DFT (r2SCAN) predicts that BaZnIn3 [I-4m2, no. 119] has a ρ of 6.492 g/cm³, a mean nearest-neighbour (NN) spacing of 3.042 Å, a unit cell dimension a of 4.819 Å, a c-axis lattice parameter of 12.05 Å and an average distance from the In site to its first coordination shell of 2.878 Å.

DFT (PBEsol) predicts that Cd2Zn3S3Se2 [R3m, no. 160] has an E_form of -0.67 eV per atom.

r2SCANh predicts that SrTiF5 [C2/c, no. 15] (pressure: 4.5 GPa) has a net magnetic moment μ of 0.14 Bohr magnetons per atom.

DFT (LDA) predicts that V4NbGe4 [I4/m, no. 87] (remark: doubtful: it includes the strain energy of another functional's geometry) has an E_form of 0.03 eV per atom.